Calculated properties

Q: What does MACE-MPA-0+D3(BJ) (machine-learned potential) give for Sr₄BiTe₂Br (I4/mmm)?
A: The elastic stiffness c44 is 14.44 GPa, the Poisson's ratio (Hill) is 0.264, the longitudinal wave velocity of the polycrystalline aggregate is 3.511 km s⁻¹, the transverse wave speed cT in a polycrystalline solid is 1.990 km s⁻¹ and the ΘD (elastic) is 199.1 K.

Task: estimate the r2SCAN meta-GGA result for a Cd substitutional on Au (Cd_Au) in Zr₂PdAu (P4/mmm) (1/8 substitution).
Answer: a 4.344 angstrom, c 4.016 angstrom, avg. dopant–NN distance (12 neighbors) 3.016 angstrom and change in cell volume per atom 0.465 %

Q: What does WC give for Sn substituting for Bi in LiBaBi (P63/mmc) (1 in 8)?
A: The substitutional energy is 1.25 eV.

Task: estimate the GFN1-xTB (tight binding) result for a neutral missing Se atom (V_Se) (site 2 of 4) in TaW₂MoSe₈ (P6̄m2) (36-site supercell).
Answer: mean density of states in a window of roughly ±0.4 eV centred on EF 0.310 states/eV per atom

Q: What does PBEsol+SOC give for Nb₄Mo₃Cr (P4/mmm)?
A: The mean density of states in a window of roughly ±0.2 eV centred on EF is 0.701 states/eV per atom.

Task: estimate the AM05 result for TaV₄S₈ (C2/m).
Answer: calculated band-gap energy 0.00 eV

Q: What does r2SCAN+rVV10 give for Al substituting for Ge (site 1 of 2) in ScGe2BiTe5 (R3m) (25% Al)?
A: The mean density of states in a window of roughly ±0.4 eV centred on EF is 0.291 states/eV per atom.

Task: estimate the DFT-LDA result for Sr3As2 (Immm).
Answer: heat of formation -1.13 eV atom⁻¹
In the lab, Sr3As2 (phase not stated) shows a formation enthalpy of -147.3 kcal/mol, or -1.278 eV/atom (298 K).

Task: estimate the r2SCAN meta-GGA result for a (001)-oriented Ta₄WC₅ surface (I4/mmm) (11.0 Å thick film) (remark: doubtful).
Answer: WF 3.43 eV

Task: estimate the r2SCAN+rVV10 result for a Zn substitutional on Pb (Zn_Pb) in rock-salt PbSe (Fm3̄m) (1/16 substitution).
Answer: substitutional energy 0.58 eV

Q: What does DFT (PBEsol) give for Hf₂Pt₁₂AlGa (I4/mmm)?
A: The mean atomic volume is 15.2 Å³ per atom.

Q: What does DFT (PBEsol) give for La₂Sc₂O₄SeS (Amm2)?
A: The heat of formation is -3.06 eV atom⁻¹.

Task: estimate the HSE06 hybrid DFT result for W₃MoSSe₇ (Pm).
Answer: calculated largest eigenvalue gap in the neighborhood of the Fermi level 1.427 eV and calculated energy gap between occupied and unoccupied states 1.427 eV

Q: What does r2SCAN+D3(BJ) give for a (110)-oriented InGaAlP₃ surface (Cmc2₁) (11.6 Å thick film)?
A: The IP is 5.64 eV.

Q: What does r2SCAN+D4 give for neutral antisite Ca on the Cd sublattice (Ca_Cd) in CaH₂CdO₂Cl₂ (P3m1) (32-atom cell, μi = μi(pure element)) (remark: doubtful: it includes the strain energy of another functional's geometry)?
A: The formation energy is -4.40 eV.

Q: What does r2SCAN meta-GGA give for S substituting for P in BaYP2O8 (P-3m1) (1 in 6)?
A: The mean density of states in a window of roughly ±0.4 eV centred on EF is 0.661 states/eV per atom.